DFT results

1. (1 0 1) NiPt2 surface in I4/mmm, no. 139, terminated by a half-occupied layer of Ni over Pt: DFT-r2SCAN surface energy per unit area 2.08 J/m2